Calculated properties

GeSe<sub>2</sub> (amorphous), one H2O molecule, at one cell's bottleneck, centred 2.47 Å from the nearest atom of the undisturbed glass, closest contact H to Se 2.38 Å
functional: transition-state theory on r2SCAN+rVV10
remark: not checked against measurements; a learned potential made the glass; bonds of the glass change; a lower path may be missing; the top is approximate, as no saddle converged; uncertain by an order of magnitude or more; a real film may be far more permeable
base-10 logarithm of the gas permeability of that cell in mol/(m·s·Pa) at 200 °C in the dilute limit: -16.4
base-10 logarithm of the gas permeability of that cell in mol/(m·s·Pa) at 400 °C in the dilute limit: -15.8

CaMgSi<sub>2</sub>O<sub>6</sub> (amorphous), one H2O molecule
functional: transition-state theory on PBE0-D3(BJ) on r2SCAN+rVV10 geometries
remark: not checked against measurements; a learned potential made the glass; may hold only below about 10^-7 Pa; for the intact gas, which may also react with the glass; uncertain by an order of magnitude or more; a real film may be far more permeable; in some cells the gas reacts beyond the saddle, or a lower path may be missing, or one of the path's saddles is unconfirmed, so the barrier may be too low
log₁₀[P/(mol m⁻¹ s⁻¹ Pa⁻¹)] for the dilute gas at 25 °C, 5-cell median: -24.0

borosilicate glass with four B to 15 Si (modelled as Si30B8O72), one CO2 molecule
functional: transition-state theory on PBE0-D3(BJ) on r2SCAN+rVV10 geometries
remark: not checked against measurements; the glass is a bond-switching model; may hold only below about 10^4 Pa; uncertain by an order of magnitude or more; a real film may be far more permeable
log₁₀[P/(mol m⁻¹ s⁻¹ Pa⁻¹)] for the dilute gas at 25 °C, 5-cell median: -32.4

amorphous carbon-doped silicon oxide (SiCOH) with a methyl/Si molar ratio of unity (represented by Si<sub>22</sub>C<sub>22</sub>O<sub>33</sub>H<sub>66</sub>), one NO molecule, at one cell's bottleneck, centred 1.57 Å from the nearest atom of the undisturbed glass, closest contact N to H 2.27 Å
functional: transition-state theory on r2SCAN+rVV10
remark: not checked against measurements; the glass is a bond-switching model; the search can miss sites where the gas takes an electron or reacts; what the saddle joins is unconfirmed; the top is approximate, as no saddle converged; uncertain by an order of magnitude or more; a real film may be far more permeable
base-10 logarithm of the gas permeability of that cell in mol/(m·s·Pa) at 25 °C in the dilute limit: -20.5
base-10 logarithm of the gas permeability of that cell in mol/(m·s·Pa) at 200 °C in the dilute limit: -18.4
base-10 logarithm of the gas permeability of that cell in mol/(m·s·Pa) at 400 °C in the dilute limit: -17.3

TiSi<sub>2</sub>O<sub>6</sub> (amorphous), one Cl2 molecule, at one cell's bottleneck, in a ring of 1 Ti, 5 Si and 6 O atoms, centred 1.86 Å from the nearest atom of the undisturbed glass, closest contact Cl to O 2.69 Å
functional: transition-state theory on r2SCAN+rVV10
remark: not checked against measurements; a learned potential made the glass; for the intact gas, which may also react with the glass; uncertain by an order of magnitude or more; a real film may be far more permeable
base-10 logarithm of the gas permeability of that cell in mol/(m·s·Pa) at 200 °C in the dilute limit: -37.6
base-10 logarithm of the gas permeability of that cell in mol/(m·s·Pa) at 400 °C in the dilute limit: -31.2
base-10 logarithm of the gas permeability of that cell in mol/(m·s·Pa) at 900 °C in the dilute limit: -24.6